Simulation summary

formula & symmetry & case & theory & remark & result \\
\hline
orthorhombic HfO2(100)/amorphous Al2O3 stack & - & Hf atom (bonded to 7 O at 2.04 to 2.28 Å; 6.4 Å into the orthorhombic HfO2 from the interface) in a stack & PBEsol ΔSCF on HSE06 geometries & atoms' shifts narrowly missed their lab check; one small model of the interface; the frozen core made Hf's shifts 21% too large in test molecules & shift in hafnium 4f binding energy from the average for atoms inside the orthorhombic-phase HfO2 0.02 eV; initial-state part of the Hf 4f shift (relative to the mean line inside the orthorhombic HfO2) 0.02 eV; final-state (screening) part of the Hf 4f shift (relative to the mean line inside the orthorhombic HfO2) 0.00 eV \\
monoclinic HfO2(010) between TiN(001) electrodes & - & Hf atom (bonded to 5 O at 2.00 to 2.13 Å and 2 N at 2.19 to 2.62 Å; bonded to the added N; 2.7 Å into the monoclinic HfO2(010) from the electrode's outer plane) at interstitial N (2.1 Å into the monoclinic HfO2(010) from the electrode's outer plane) in a stack & PBEsol ΔSCF on r2SCAN geometries & atoms' shifts narrowly missed their lab check; one small model of the interface; the stack has a lower, rebuilt form; includes a wider rearrangement of the stack; atoms move off their sites; without the defect, a final state screened by an electron from the metal, up to 1 eV under the poorly screened one; a final state screened by an electron from the metal, up to 1 eV under the poorly screened one; the frozen core made Hf's shifts 21% too large in test molecules & ΔEB(Hf 4f) relative to the same atom in the defect-free system 0.08 eV; Hf 4f binding-energy shift excluding final-state screening, vs. the same atom with no defect -0.34 eV; final-state term of ΔEB(Hf 4f) relative to the same atom in the defect-free model 0.42 eV \\
HfSiO4 (hafnium silicate) & No. 141 & nitrogen replacing oxygen (NO), charge -1, atom: Hf with 1 N at 2.02 Å and 7 O at 2.13 to 2.33 Å, 2.0 Å from the defect & r2SCAN ΔSCF & such values missed their lab check, which had only other elements; the frozen core may make Hf's shifts 10 to 20% too large & Hf 4f core-level binding energy shift from the defect-free crystal -1.09 eV; Hf 4f BE shift due to initial-state effects, relative to the perfect lattice -0.97 eV; final-state relaxation contribution to the Hf 4f BE shift from the perfect-lattice value -0.12 eV \\
monoclinic hafnia & - & gold replacing hafnium (AuHf), charge -3, atom: Hf with 7 O at 1.96 to 2.37 Å and 1 Au at 2.81 Å, 2.8 Å from the defect & r2SCAN ΔSCF & such values missed their lab check, which had only other elements; the frozen core may make Hf's shifts 10 to 20% too large & Hf 4f core-level binding energy shift from the defect-free crystal -0.75 eV; Hf 4f BE shift due to initial-state effects, relative to the perfect lattice -0.62 eV; final-state relaxation contribution to the Hf 4f BE shift from the perfect-lattice value -0.13 eV \\
ordered Hf0.5Zr0.5O2 & No. 7 & aluminum replacing hafnium (AlHf), polar orthorhombic phase, Hf and Zr in alternate (001) planes, charge -1, atom: Hf with 7 O at 2.01 to 2.29 Å, 3.7 Å from the defect & PBEsol ΔSCF on r2SCAN geometries & such values missed their lab check, which had only other elements; the frozen core may make Hf's shifts 10 to 20% too large & Hf 4f core-level binding energy shift from the defect-free crystal -0.36 eV \\
orthorhombic Hf0.5Zr0.5O2(100)/amorphous SiO2 stack & - & Hf atom (bonded to 6 O at 2.10 to 2.18 Å; 2.2 Å from the defect's centre; 4.1 Å into the orthorhombic Hf0.5Zr0.5O2 from the interface) at an O vacancy (charge +1; spin moment 1 μB; 3.0 Å into the orthorhombic Hf0.5Zr0.5O2 from the interface) in a stack & HSE06 ΔSCF & atoms' shifts narrowly missed their lab check; one small model of the interface; the alloy is an ordered stand-in; the mean of any spin-split line; the frozen core made Hf's shifts 21% too large in test molecules & ΔEB(Hf 4f) relative to the same atom in the defect-free system -0.19 eV \\
a-HfO2/a-In2O3 stack & - & Hf atom (bonded to 6 O at 2.04 to 2.33 Å; 1.9 Å from the defect's centre; 0.4 Å into the amorphous HfO2 from the interface) at an O vacancy with added 2 H (charge +4; 0.3 Å into the amorphous In2O3 from the interface) in a stack & r2SCAN ΔSCF on HSE06 geometries & atoms' shifts narrowly missed their lab check; one small model of the interface; includes a wider rearrangement of the stack; atoms move off their sites; the passivant doesn't stay bonded at the defect; the frozen core made Hf's shifts 21% too large in test molecules & ΔBE(Hf 4f) vs. the interior mean of defect-free amorphous HfO2 0.40 eV \\
monoclinic HfO2(010) between W(110) electrodes with 5.6 more O per nm² & - & Hf atom (bonded to 6 O at 1.98 to 2.38 Å; 3.5 Å from the defect's centre; 3.0 Å into the monoclinic HfO2(010) from the electrode's outer plane) at Cl on O's site (2.1 Å into the monoclinic HfO2(010) from the electrode's outer plane) in a stack & LAK ΔSCF on r2SCAN geometries & atoms' shifts narrowly missed their lab check; one small model of the interface; includes a wider rearrangement of the stack; atoms move off their sites; a final state screened by an electron from the metal, up to 1 eV under the poorly screened one; the shift's zero is unsure by a few tenths of an eV; the frozen core made Hf's shifts 21% too large in test molecules & Hf 4f binding energy shift referenced to the average in defect-free monoclinic HfO2(010) at 3–5.5 Å from the metal -0.12 eV \\
a-HfO2/a-In3GaZn2O8 stack & - & Hf atom (bonded to 6 O at 1.97 to 2.24 Å; 2.5 Å from the defect's centre; 0.6 Å into the amorphous HfO2 from the interface) at an O vacancy (charge +2; 1.6 Å into the amorphous In3GaZn2O8 from the interface) in a stack & r2SCAN ΔSCF on HSE06 geometries & atoms' shifts narrowly missed their lab check; one small model of the interface; includes a wider rearrangement of the stack; the frozen core made Hf's shifts 21% too large in test molecules & ΔEB(Hf 4f) relative to the same atom in the defect-free system 0.28 eV \\
HfSiO4 on (001) silicon & - & Hf atom (bonded to 6 O at 1.93 to 2.31 Å; 7.0 Å into the amorphous HfSiO4 from the interface) in a stack & r2SCAN ΔSCF on HSE06 geometries & atoms' shifts narrowly missed their lab check; one small model of the interface; a final state kept from drawing electrons into an empty level; the frozen core made Hf's shifts 21% too large in test molecules & ΔEB(Hf 4f) referenced to the average line position inside the a-HfSiO4 layer -0.61 eV \\